a single tungsten adatom on Ru(0001) whose surface layer is a quarter Mg was studied in transition-state theory on RPBE with PBEsol's prefactor (remark: not checked against measurements; the added element's arrangement is assumed; the prefactor is assumed, and may be tenfold off), where its surface exchange rate per path for the adatom at 25 °C equals 1.4e-35 s⁻¹, its surface exchange rate per path for the adatom at 100 °C equals 4.7e-26 s⁻¹, its surface exchange rate per path for the adatom at 250 °C equals 3.4e-15 s⁻¹ and its surface exchange rate per path for the adatom at 400 °C equals 3.5e-09 s⁻¹.
Within transition-state theory on r²SCAN+rVV10, a single Cu adatom on Cu(100) with Zr in a quarter of its top layer (remark: not checked against measurements; the adatom is metastable, as it's lower once it enters or rearranges the surface; the adatom is partly embedded, or the surface buckles under it; the added element's arrangement is assumed; the prefactor is assumed, and may be tenfold off) is found to have a surface exchange rate per path for the adatom at 25 °C of 1.2e+07 s⁻¹, a surface exchange rate per path for the adatom at 100 °C of 1.8e+08 s⁻¹, a surface exchange rate per path for the adatom at 250 °C of 3.7e+09 s⁻¹ and a surface exchange rate per path for the adatom at 400 °C of 2e+10 s⁻¹.